{"compound": "Mo2STe2Se", "space_group": "Pm", "method": "DFT (LDA)", "DOS within ~0.4 eV of E_F [states/eV per atom]": 0.358}
{"compound": "titanium tungsten silicide (TiW4Si10)", "space_group": "I4/mmm", "system": "Cr_W (site 1 of 2), 25% Cr", "method": "optPBE-vdW", "DOS within ~0.4 eV of E_F [states/eV per atom]": 0.219}